At the PBEsol level, the band of the skeletal bend at CH bonded to two C and Ru (mixed with the antisymmetric Ru-C stretch of CH bonded to two C and Ru; skeletal bend at C bonded to two C, Ir and Ru; the lower in wavenumber of 2 such; 4 modes per cell) at the reacting site after the step RuCp2 → C10H9Ru* + H* (RuCp2 dissociates at a C-H bond of a ring) on iridium(111) carrying a quarter monolayer of oxygen in fcc hollows, (2×2) (computational cell 1.0 nm² in area) (remark: such values missed their lab check in r2SCAN+rVV10; the product may have lower forms) shows a harmonic wavenumber (intensity-weighted mean) of 575 cm-1.
According to r2SCAN, O_i point defect near the interface of a-HfO2 on a-Al2O3 (within the a-Al2O3 film, 1.9 Å away from interface no. 1, (1 Al, 2 Hf)-coordinated at net charge +2, (2 Al, 1 Hf)-coordinated at net charge -2) (remark: one site in one model; shallow levels aren't counted; the defect moves or rebonds away from this site; its depth differs with its charge) has a stable charge with the Fermi level at the VBM of amorphous HfO2 of 2 e and a stable charge with the Fermi level at the CBM of amorphous HfO2 of -2 e.
According to HSE06, the sulfur-zirconium pair (S_N–Zr_Al) in AlN (charge -1, spin 1/2, about C1 symmetry, nucleus: Al with 4 N at 1.83 to 1.91 Å, 3.12 Å from the atom with the most spin) (remark: the ground state is unsure; the isotropic part lacks core polarization) has an isotropic ²⁷Al hyperfine coupling a of 9.34 MHz and an axial ²⁷Al hyperfine coupling b (A∥ = a + 2b) of 1.01 MHz.
At the HSE06 level, the hafnium-hydrogen pair (Hf_Al–H_i) in corundum (Al2O3) (spin magnetic moments of 0 and 1 μB in charge states +2 and +1, respectively, metastable in charge state +1) (remark: one charge is never the lowest (negative U); the pair isn't bound at some charges; from an extrapolated curve; such barriers missed their lab check, and real ones can be far lower) shows a classical capture barrier from the configuration-coordinate curves (electron capture at charge +2) of 0.02 eV.
According to r2SCAN, cleavage through a sheet of Ag on Cu sites in the (100) plane of Cu (Fm-3m) (3.92 Ag per nm² or 1 per 4 primitive cells of the plane, neutral cell, cut between atomic planes 1.79 Å apart) has a rigid separation energy (at a rigid opening of 2.2 Å) of 2.876 J/m² and a rigid separation energy (rigidly separated, far apart) of 3.188 J/m².
According to HSE06, cation-deficient wurtzite ZnO with 4.17% of cation sites vacant to compensate Zr on 4.17% of cation sites (zero pressure, one Zn44Zr2O48 SQS) (remark: not checked against measurements) has a static permittivity perpendicular to c (at fixed strain) of 8.55 and a static permittivity along c (at fixed strain) of 10.37.
At the PBEsol ΔSCF on r²SCAN+rVV10 geometries level, an O atom (bonded to 2 Si of the surface) of reacted N2O (split into N2 (with no bond to the surface) and O (on Si)) on clean Si0.5Ge0.5(100)-p(2×2) with buckled dimers (at a coverage of 0.82/nm²) (remark: one random arrangement of the alloy; other products may be lower) shows a core-level O 1s binding energy (from the vacuum level of the adsorbate-free surface, calibrated to one measured line) of 536.10 eV.
According to HSE06 on r²SCAN geometries, an O atom (bonded to 2 Ga at 1.82 to 1.84 Å) in amorphous Ga2O3 (defect-free, quenched sample 6) (remark: such values missed their lab check; a learned potential made the glass; the sign means little, as η is near 1) has a quadrupole coupling C_Q of ¹⁷O of -5.71 MHz.
At the r2SCAN level, diffusion of interstitial rhodium in WSi2 (No. 139) shows a Bader charge of Rh (in the lowest state) of -2.79 e, a magnetic moment of Rh (in the lowest state) of 0 μB, a relaxation volume (in the lowest state) of 25.2 Å³, a shortest Rh-Si distance (in the lowest state) of 2.14 Å and a shortest Rh-W distance (in the lowest state) of 2.66 Å.
According to HSE06 ΔSCF on r²SCAN geometries, Ba on Hf's site next to F on O's site in monoclinic HfO2 (P21/c) (charge -3, on the O site with 3 Hf at 2.04 to 2.14 Å, atom: Hf with 1 F at 2.04 Å and 6 O at 2.11 to 2.32 Å, 2.0 Å from the defect) (remark: such values missed their lab check, which had only other elements; the frozen core may make Hf's shifts 10 to 20% too large) has a core-level Hf 4f binding-energy shift (relative to the perfect crystal) of -1.79 eV.
According to r²SCAN+rVV10, the reaction N-GaMe2* + NH2 → N-GaMe(NH2)* + Me (ligand's substitution by a radical; following N-H* + GaMe3 → N-GaMe2* + CH4; the grafted Ga is bonded to one N and one NH2 of the surface) on GaN(10-10), with one NH2 on each top Ga and one H on each top N (0.99 nm² cell) (remark: not checked against measurements) has an activation barrier (from the adsorbed state) of 0.83 eV, a transition-state energy (relative to the separated reactants) of 0.61 eV, a reverse barrier (from the adsorbed products) of 1.73 eV and an overall barrier (largest rise from any state to a later one, desorption included) of 0.83 eV.
At the PBEsol ΔSCF on r²SCAN+rVV10 geometries level, a Cl atom (in Cl2HSi; bonded to Si, and to Ti of the surface; one of 2 alike) of reacted SiHCl3 (split into Cl2HSi (on O and Ti) and Cl (on Ti)) on clean anatase TiO2(101) surface (at a coverage of 0.86/nm²) (remark: not checked against measurements; other products may be lower) shows a core-level Cl 2p3/2 binding-energy shift (relative to Cl bonded to Si in gaseous SiHCl3) of -1.12 eV.
According to HSE06, Si_Zr in an amorphous-ZrO2 stack between TiN(001) electrodes carrying 5.2×10¹⁴ additional O per cm² (distance to the outermost electrode plane 2.5 Å, interface 1, neighbours: 1 N, 6 O, sheet density 8.6×10¹³ cm⁻²) (remark: one site in one model; includes a wider rearrangement of the stack; only its sign was checked against measurements) has a shift of the electron barrier (positive if the effective work function rises) of -0.02 eV.
According to r²SCAN+rVV10, a bilayer of HfSSe (Se-Hf-S from the bottom) on GaSe with its upper layer shifted 5/12 of the cell's long diagonal from AbbA AcB stacking (sites lettered from the bottom, anions in capitals, strained to a common lattice, AbbA BaC is at 1/3) (remark: not checked against measurements) has an energy relative to AbbA BaC stacking of 5.69 meV per unit cell, an interlayer spacing between the facing atomic planes of 3.330 Å and an electrostatic potential step (vacuum above minus below) of 43.2 mV.
According to r²SCAN on r²SCAN+rVV10 geometries, one He atom in a-Sc2O3 (most favorable site in one cell, center to nearest glass atom 2.48 Å before insertion, shortest contact after insertion 2.49 Å for He–Sc) (remark: not checked against measurements; a learned potential made the glass) has a solution energy (from the free gas, negative if bound) of 0.29 eV.
According to r²SCAN with half a core hole, an O atom (neighbours In at 2.05 Å (which has 4 O), In at 2.15 Å (5 O), In at 2.27 Å (5 O); 2.35 Å from the defect) at an O vacancy (charge +2; the missing O was bonded to 2 In and 2 Zn; nearest metals Zn at 2.2 Å, In at 2.5 Å, Zn at 2.6 Å, In at 2.6 Å and Zn at 3.3 Å) in non-crystalline In-Zn oxide of metal composition In:Zn = 1:2 (remark: such values missed their lab check; a learned potential made the glass) has a shift of the onset of the O K-edge absorption (relative to the same atom without the defect) of -0.13 eV and a shift of the centroid of the O K-edge absorption (relative to the same atom without the defect) of -0.63 eV.
According to r²SCAN on HSE06 geometries, the carbon-fluorine pair (C_O–F_O) in cubic In2O3 (charge 0, spin 1/2, about C1 symmetry, nucleus: O with 4 In at 2.14 to 2.33 Å, 2.79 Å from the atom with the most spin) (remark: this charge is never the stable one) has a quadrupole coupling eQVzz/h of ¹⁷O of 2.44 MHz and a net spin on the atom (in its Voronoi cell) of 0.099 electrons.
According to RPBE-D3//r²SCAN+rVV10, SiH3(NiPr2) adsorbed on fluorinated bixbyite Y2O3(111), with 3.1 bridging F per nm² (coverage 0.52 per nm², intact) (remark: not checked against measurements) has an adsorption energy (negative if bound) of -0.85 eV.
According to HSE06 on r²SCAN+rVV10 geometries, rock-salt GaN co-doped with 4.17 at.% Li and 4.17 at.% Ta (cation basis) (zero pressure, one Ga44Li2Ta2N48 SQS) (remark: the same calculation in r2SCAN+rVV10 missed its lab check) has an energy relative to the wurtzite phase of 796.6 meV per formula unit.
At the r2SCAN level, an O atom (bonded to 4 Zn at 1.94 to 2.03 Å) in amorphous Ga-Zn oxide (Ga:Zn = 1:5) (defect-free, quenched sample 4) (remark: such values missed their lab check; a learned potential made the glass) shows a quadrupole coupling C_Q of ¹⁷O of -2.57 MHz and a field-gradient asymmetry η of 0.88.
According to HSE06 on r²SCAN geometries, an In atom (bonded to 5 O; 3.89 Å from the defect) at an O vacancy with one H 2.1 Å away (charge -1; as H on metal; the missing O was bonded to 3 In; the metals nearest to the vacant site are In at 1.7 Å, In at 1.8 Å, In at 2.2 Å, In at 3.6 Å and In at 3.9 Å) in non-crystalline In-Zn oxide of metal composition In:Zn = 5:1 (remark: such values missed their lab check, which had only other elements; a learned potential made the glass; the structure isn't a minimum in HSE06; metals trap two of the electrons, and in HSE06 such forms are almost never as stable as charge +1) has a quadrupole coupling C_Q of ¹¹⁵In of -187 MHz.
At the harmonic transition-state theory on RPBE//rev-vdW-DF2 level, the reaction Al(N(CH3)2)3* → Al(N(CH3)2)2* + N(CH3)2* on Al/Ni-terminated NiAl(110) precovered with 2.4 Me-amd per nm² (1.64 nm² cell, Me-amd: N,N'-dimethylacetamidinate) (remark: the saddle has no imaginary mode on a rigid slab; any barrier to entering the layer is left out; may be too fast, as any rise to the separated fragments isn't counted) shows a log10 of the reaction probability per collision from the gas (300 °C, if the layer doesn't block it) of -40.6.
According to r2SCAN, Sr on La's site next to interstitial H in rhombohedral LaAlO3 (R-3c) (charge 0, C1 symmetry, local vibrational mode: the 2nd highest of 3, a bend or wag of H across its bond to O) has an isotope shift of the harmonic wavenumber (D in place of the defect's H) of -314.6 cm-1 and a harmonic H/D wavenumber ratio (D in place of the defect's H) of 1.379.
According to binary-encounter-Bethe (BEB) theory on G0W0 levels//ωB97X-D3(BJ), gaseous RhO(OH) (name: hydroxooxorhodium) (remark: not checked against measurements) has an electron-impact ionization rate coefficient (Maxwellian electrons, kT = 2 eV) of 2.4e-16 m³/s, an electron-impact ionization rate coefficient (Maxwellian electrons, kT = 3 eV) of 1.9e-15 m³/s, an electron-impact ionization rate coefficient (Maxwellian electrons, kT = 5 eV) of 1.2e-14 m³/s and an electron-impact ionization rate coefficient (Maxwellian electrons, kT = 10 eV) of 6.3e-14 m³/s.